Bi-doped Σ9 (114)[1-10] symmetric tilt grain boundary of fcc Cu, 1 solute atom per 1.08 nm² / r2SCAN meta-GGA (remark: not checked against measurements) / surface segregation energy from a substitutional site in bulk Cu, solute at its most stable site on either fracture surface (negative if bound) -3.06 eV